First-principles data

crystal  space group  system  theory  result
Hf2NbC3  No. 164  neutral C vacancy defect (next to 3 Hf and 3 Nb), 24-atom cell  HSE  electronic density of states near the Fermi level (within about 0.4 eV) 0.191 states/eV per atom
Zr2Zn3Al2Sn  F222  -  GGA-PBEsol  average volume per atom 17.1 Å³/atom
VCu2  P6/mmm  (10-10) surface, 14.3 Å film  rev-vdW-DF2  work function Φ 5.36 eV
BiSAt  P21/m  neutral S-on-At antisite, 24-atom cell  mTASK  theoretical max. energy gap near EF 2.447 eV; theoretical gap between the highest occupied and lowest unoccupied levels 0.000 eV
TaNb2MoC2  No. 156  Ta-site Sn, 1 in 4  AM05  electronic density of states near the Fermi level (within about 0.4 eV) 0.386 states/eV per atom
zinc-blende GaP  F-43m  Cr substituting for Ga, 1 in 27  r²SCAN  total spin moment per cell 3 μ_B; highest spin moment of any atom 2.952 μ_B
TlCdCrCl6  P312  (11-20) surface, 6.5 Å film  optB88-vdW  ionisation energy 6.62 eV
Pb2HfZr5O14  No. 6  -  GGA-PBEsol  average volume per atom 14.6 Å³/atom